DFT results

rev-vdW-DF2 run on 5-layer stack of BN in Ab Ca Bc Cb Bc stacking, stacking order: bottom → top, anions: uppercase (remark: not checked against measurements; this method probably binds layers somewhat too strongly) finished: interlayer adhesion energy per interface = 21.25 meV/Å^2
rev-vdW-DF2 run on monolayer InSe on a polar monolayer of α-In2Se3, 1×1 on 1×1 cells, the polar layer strained to fit, the polar layer's dipole towards InSe, which lies on its fourfold side (remark: not checked against measurements; sensitive to the choice of valence shells) finished: interlayer binding energy E_b = 16.14 meV/Å^2, interlayer distance between facing atomic planes = 2.950 Å
rev-vdW-DF2 run on WS2 monolayer supported on a polar α-In2Se3-like Ga2S3 monolayer, (2×2)/(√3×√3)R30° supercell, polar layer strained to match, polarization pointing away from WS2 on its octahedral side (remark: not checked against measurements; this method probably binds layers somewhat too strongly) finished: interlayer binding energy E_b = 16.03 meV/Å^2
rev-vdW-DF2 run on 5-layer-thick WS2 nanosheet stacked in the order AbA, BaB, AbA, BaB, AbA, stacking order: bottom → top, anions: uppercase (remark: not checked against measurements; this method probably binds layers somewhat too strongly) finished: interlayer adhesion energy per interface = 22.87 meV/Å^2
r²SCAN+rVV10 run on antiparallel bilayer of WGe2N4 sliding from AbBcBbA BaAcAaB to AbBcBbA CbBaBbC stacking, stacking order: bottom → top, anions: uppercase (remark: not checked against measurements) finished: interlayer binding energy (in AbBcBbA BaAcAaB stacking) = 31.02 meV/Å², sliding barrier (out of AbBcBbA BaAcAaB stacking) = 50.70 meV per unit cell, sliding barrier per area (out of AbBcBbA BaAcAaB stacking) = 6.517 meV/Å², sliding barrier (out of AbBcBbA CbBaBbC stacking) = 1.85 meV per unit cell, peak interlayer shear stress (out of AbBcBbA BaAcAaB stacking) = 1345 MPa
rev-vdW-DF2 run on monolayer WS2 on a polar monolayer of CuInP2Se6, 2×2 on 1×1 cells, the polar layer strained to fit, the polar layer's dipole towards WS2, which lies on its side with the Cu (remark: not checked against measurements; sensitive to the choice of valence shells) finished: interlayer binding energy E_b = 18.99 meV/Å^2, interlayer distance between facing atomic planes = 3.300 Å
LDA run on AbbA–BccB–CbbC–BaaB-stacked 4L GaSe, stacking order: bottom → top, anions: uppercase (remark: not checked against measurements; the LDA lacks long-range dispersion) finished: interlayer adhesion energy per interface = 8.85 meV/Å^2
optB86b-vdW run on 4-layer MoSe2 with AbA BcB CaC AbA stacking, stacking order: bottom → top, anions: uppercase (remark: not checked against measurements; sensitive to the choice of valence shells) finished: interlayer adhesion energy per interface = 24.98 meV/Å^2